DFT results

[r2SCAN+rVV10] La3ZnGaSe7 [P63]: formation energy per atom = -1.8 eV per atom